Simulation summary

* free sheet of graphene, one impact of a neutral 15 eV Ar atom, incident along the normal, aimed at a point 0.1 Å from the highest C atom, on a line that passes 0.10 Å from C at the top and 1.36 Å from C at the top, slab at 0 K: r2SCAN molecular dynamics (remark: not checked against measurements; one trajectory, not a mean) kinetic energy of the reflected Ar 0.93 eV, share of its energy that the reflected Ar keeps 6.2 %, exit angle of the reflected Ar (from the normal) 0 degrees, scattering angle of the reflected Ar (from its incident direction) 180 degrees
* amorphous SiO2 with 1.4 free OH per nm², one impact of a neutral 50 eV Ar atom, incident at 30° from the normal, on a line that passes 1.65 Å from O 0.6 Å below the top and 1.90 Å from Si 1.2 Å below the top, slab at 0 K: r2SCAN molecular dynamics (remark: not checked against measurements; one trajectory, not a mean; a learned potential made the glass) kinetic energy of the reflected Ar 1.62 eV, share of its energy that the reflected Ar keeps 3.2 %, exit angle of the reflected Ar (from the normal) 29 degrees, scattering angle of the reflected Ar (from its incident direction) 121 degrees